Simulation summary

CdZnTe2 (Pmm2, No. 25) | GW (G0W0 from r²SCAN) | calculated E_gap: 1.89 eV
InAl5N6 (P31m), on the lattice of GaAl5N6 | DFT (LDA) | calculated E_gap: 3.51 eV
MnAu2Ga (Fm-3m, No. 225), under uniaxial strain of +2.4% in the [110] direction | BLYP | calculated E_gap: 0.00 eV
GaAl3SbAs3 (R3m), -3.6% uniaxial strain along [1-100], other dimensions held | M08-HX | calculated E_gap: 2.60 eV
TiPtZn (Cmcm), on the lattice of HfPtZn | DFT-HSE06 | calculated E_gap: 0.00 eV
AgHS (Aem2, No. 39), +0.75% (100) biaxial strain | GW (G0W0 from PBEsol) | calculated E_gap: 3.14 eV
L-Mg2NF | M05 | calculated E_gap: 4.69 eV
BaSrHf2O6 (R3, No. 146), at 10 GPa | GLLB-SC | calculated E_gap: 8.25 eV
ZnSnSeO6 (P312, No. 149) | DD-RSH-CAM | calculated E_gap: 4.40 eV
θ-MnN (I4/mmm, No. 139), under uniaxial strain of -3% in the [110] direction | EV93 | calculated E_gap: 0.00 eV
Na2NiZnO4 (P2/m, No. 10), under uniaxial strain of +1.2% in the [100] direction | PBEsol+DMFT | calculated E_gap: 0.00 eV
MoAlSi (Fdd2, No. 43), using the TaAlSi cell parameters | PBEsol+DMFT | calculated E_gap: 0.00 eV
R-phase BiFeO3, under uniaxial strain of -1.5% in the [0001] direction | DFT-r2SCAN | calculated E_gap: 1.88 eV
RbLiCdS2 (I-4m2) | DFT-HSE06 | calculated E_gap: 3.04 eV
AuPd4In (P3m1, No. 156) | DFT-HSE06 | calculated E_gap: 0.00 eV
Ge3Si (P3m1, No. 156), +1% (0001) biaxial strain | N12-SX | calculated E_gap: 0.62 eV
Ga2AlNP2 (Imm2, No. 44), ε_biax = -3% in the (001) plane, all other strains zero | DFT (LDA) | calculated E_gap: 0.21 eV
Pb3ZnS3Se (P3m1, No. 156) | DFT-PBEsol | calculated E_gap: 0.78 eV
ZrSnO4 (C2/c, No. 15) | MN15 | calculated E_gap: 6.93 eV
TiPdNiGa (F-43m) | DFT-HSE06 | calculated E_gap: 0.00 eV
GdSnN (P4/nmm) | DFT-HSE06 | calculated E_gap: 0.00 eV
MgSeO4 (Cmcm, No. 63) | r²SCAN+rVV10 | calculated E_gap: 3.95 eV
CsSiO6I (P312, No. 149) | DFT-HSE06 | calculated E_gap: 4.93 eV
SrGaSi (Pmmm, No. 47) | rVV10 | calculated E_gap: 0.00 eV